Simulation summary

r2SCAN+rVV10 run on NiSc6Br10 [P-1] finished: shear modulus μ = 20.9 GPa, Young's modulus of elasticity = 50.8 GPa, negative ratio of transverse to axial strain = 0.21, volumetric mass density = 4.23 g/cm³, bulk modulus of elasticity = 28.8 GPa, Ranganathan–Ostoja-Starzewski anisotropy index = 0.37
r2SCAN+rVV10 run on Ba2Zn2Bi2O [P63/mmc] finished: shear modulus μ = 30.3 GPa, Young's modulus of elasticity = 75.0 GPa, negative ratio of transverse to axial strain = 0.24, volumetric mass density = 7.29 g/cm³, bulk modulus of elasticity = 46.9 GPa, Ranganathan–Ostoja-Starzewski anisotropy index = 0.16